half-Heusler NiScSb(110) slab, slab thickness = 4.3 Å by DFT-PBEsol -> γ_surf 1.5 J/m^2
GeZrO4(010) slab in No. 65, slab thickness = 6.7 Å by DFT-PBE (remark: doubtful: it includes the strain energy of another functional's geometry) -> γ_surf 0.7 J/m^2